Computed values

Crystal  Case  Method  Remark  Result
amorphous gallium zinc oxide with an atomic Ga:Zn ratio of 1:5  Zn atom (bonded to 4 O; 2.29 Å from the defect) at interstitial H (charge -1; as a hydroxyl; nearest metals Zn at 2.3 Å, Zn at 2.3 Å, Zn at 2.4 Å, Zn at 2.6 Å and Zn at 2.9 Å)  DFT (r2SCAN)  such values missed their lab check; a learned potential made the glass; it may ionize in a larger cell; metals trap two of the electrons, and in HSE06 such forms are almost never as stable as charge +1; includes a lasting rearrangement of the glass  ⁶⁷Zn quadrupole coupling constant (C_Q) -16.3 MHz; η_Q 0.78
In-Ga-Zn oxide (amorphous, 1:3:6 metal atomic ratio)  Zn atom (bonded to 5 O; to 4 O without the defect; 3.98 Å from the defect) at interstitial H (charge -1; as a hydroxyl; nearest metals Zn at 2.6 Å, Zn at 2.6 Å, Zn at 2.6 Å, Ga at 2.7 Å and Zn at 2.7 Å)  DFT (r2SCAN)  such values missed their lab check; a learned potential made the glass; metals trap two of the electrons, and in HSE06 such forms are almost never as stable as charge +1; includes a lasting rearrangement of the glass; the sign means little, as η is near 1  ⁶⁷Zn quadrupole coupling constant (C_Q) -13.5 MHz; η_Q 0.99
amorphous indium zinc oxide with an atomic In:Zn ratio of 1:5  Zn atom (bonded to 4 O at 1.92 to 2.10 Å), pristine, quenched model 4  r2SCAN with semicore states  such values missed their lab check; a learned potential made the glass; the sign means little, as η is near 1  ⁶⁷Zn quadrupole coupling constant (C_Q) 21.6 MHz
amorphous indium zinc oxide with an atomic In:Zn ratio of 1:2  Zn atom (bonded to 4 O; 2.74 Å from the defect) at an O vacancy holding one H (charge -1; as H on metal; the missing O was bonded to 2 In and 2 Zn; nearest metals Zn at 1.9 Å, In at 2.1 Å, In at 2.3 Å, Zn at 2.7 Å and Zn at 3.2 Å)  HSE06 on r2SCAN geometries  such values missed their lab check; a learned potential made the glass; it may ionize in a larger cell; metals trap two of the electrons, and in HSE06 such forms are almost never as stable as charge +1  ⁶⁷Zn quadrupole coupling constant (C_Q) 23.5 MHz
In-Ga-Zn oxide (amorphous, 2:1:3 metal atomic ratio)  Zn atom (bonded to 3 O; to 4 O without the defect; 1.44 Å from the defect) at an O vacancy (charge 0; the missing O was bonded to 2 In and 2 Zn; nearest metals Zn at 1.4 Å, In at 1.8 Å, Zn at 1.9 Å, In at 2.5 Å and In at 3.5 Å)  DFT (r2SCAN)  such values missed their lab check; a learned potential made the glass  ⁶⁷Zn quadrupole coupling constant (C_Q) -15.8 MHz; η_Q 0.75
amorphous gallium zinc oxide with an atomic Ga:Zn ratio of 1:2  Zn atom (neighbours O at 1.86, 1.99 and 2.07 Å; H at 1.67 Å; nearest metal Zn at 2.56 Å; 1.67 Å from the defect) at an O vacancy holding two H (charge 0; as two H on metals; the missing O was bonded to 1 Ga and 3 Zn; nearest metals Zn at 2.0 Å, Ga at 2.2 Å, Zn at 2.3 Å, Zn at 2.3 Å and Ga at 3.3 Å)  LAK on r2SCAN geometries  such values missed their lab check; a learned potential made the glass  ⁶⁷Zn quadrupole coupling constant (C_Q) -26.8 MHz; η_Q 0.66
amorphous In-Zn oxide (In:Zn = 1:3)  Zn atom (bonded to 5 O; 3.48 Å from the defect) at an O vacancy with one H 2.5 Å away (charge -1; as H on metal; the missing O was bonded to 1 In and 3 Zn; the metals nearest to the vacant site are Zn at 1.5 Å, Zn at 1.7 Å, In at 2.1 Å, Zn at 2.1 Å and Zn at 3.1 Å)  LAK on r2SCAN geometries  such values missed their lab check; a learned potential made the glass; it may ionize in a larger cell; metals trap two of the electrons, and in HSE06 such forms are almost never as stable as charge +1; the sign means little, as η is near 1  ⁶⁷Zn quadrupole coupling constant (C_Q) 14.3 MHz
amorphous gallium zinc oxide with an atomic Ga:Zn ratio of 1:1  Zn atom (neighbours O at 1.93, 1.95, 1.95 and 2.06 Å; nearest metal Ga at 2.88 Å; 2.94 Å from the defect) at interstitial H (charge +1; as a hydroxyl; nearest metals Ga at 2.4 Å, Zn at 2.6 Å, Zn at 2.9 Å, Ga at 3.2 Å and Zn at 3.2 Å)  LAK on r2SCAN geometries  such values missed their lab check; a learned potential made the glass; includes a lasting rearrangement of the glass  ⁶⁷Zn quadrupole coupling constant (C_Q) 14.9 MHz; η_Q 0.76